Simulation summary

FeCo3Ni4B4 (Amm2, #38); r2SCAN; mass density: 8.145 g/cm³; average nearest-neighbour interatomic distance: 2.083 Å; cell parameter a: 4.188 Å; lattice parameter b: 7.120 Å; length of lattice vector c: 6.982 Å; Fe–neighbour distance averaged over the 15 closest atoms: 2.477 Å
Ba3Sr2Ta2Nb2O15 (P3m1, #156), neutral oxygen vacancy (site 1 of 5), supercell of 24 atoms; PBE (remark: doubtful: the moment doesn't fit the electron count, so bands are partly filled on this k-mesh); total spin moment per cell: 0.690 μB; maximum site-projected spin moment: 0.240 μB
GaB2As3 (Imm2), (100) surface, 5.4 Å film; PBE0@PBE; electron affinity χ: 4.79 eV
LiBaBi (11-20) (P-6m2, #187), 7.3 Å thick film; r2SCAN; electron affinity χ: 2.99 eV
Hf2ZrS6, neutral hafnium vacancy in a sheet, supercell of 36 atoms; PBE (remark: doubtful: the cell's symmetry or starting geometry may have kept it from a lower structure); work function: 6.57 eV
ordered Sn0.25Si0.75 (P-3m1, #164), substitutional phosphorus on the silicon site (next to 4 Si), substituted fraction x = 1/24; WC (remark: doubtful: it includes the strain energy of another functional's geometry); substitutional energy: 0.18 eV
ZnSiAsBi (R3m, #160), substitutional sulfur on the arsenic site, substituted fraction x = 1/7; PBE; density of states N(E) averaged over approximately EF ± 0.4 eV: 0.132 states/eV per atom
Ag3Cd (0001) (P63/mmc, #194), 4.8 Å thick film; PBE; work function: 4.40 eV